compound	symmetry	system	theory	result
BaSiO3	#166	-	r²SCAN	elastic tensor component C33 424.6 GPa; elastic tensor component C44 76.46 GPa; Voigt-Reuss-Hill Poisson ratio ν_VRH 0.237; longitudinal sound velocity v_l (polycrystalline) 6.796 km/s; isotropic aggregate V_S 3.991 km/s; θ_D^el 577.9 K
Zr3WSe8	R-3m	-	rVV10	elastic tensor component C33 47.19 GPa; elastic tensor component C44 4.38 GPa; Voigt-Reuss-Hill Poisson ratio ν_VRH 0.306
Ta2Mn4GeSi	#123	with the lattice vectors of V2Mn4GeSi	HSE	elastic tensor component C33 695.2 GPa; elastic tensor component C44 96.89 GPa; Voigt-Reuss-Hill Poisson ratio ν_VRH 0.333; longitudinal sound velocity v_l (polycrystalline) 6.913 km/s; isotropic aggregate V_S 3.459 km/s; θ_D^el 515.5 K
Y4Ni2ZnGa	#166	-	r²SCAN	elastic tensor component C33 125.2 GPa; elastic tensor component C44 33.90 GPa; Voigt-Reuss-Hill Poisson ratio ν_VRH 0.308; longitudinal sound velocity v_l (polycrystalline) 4.540 km/s; isotropic aggregate V_S 2.393 km/s; θ_D^el 288.9 K